Computed values

## rock salt hafnium mononitride
DFT (LDA) results
ΔH_f: -2.15 eV per atom
experiment: formation enthalpy -88.2 kcal/mol (B1, 298 K)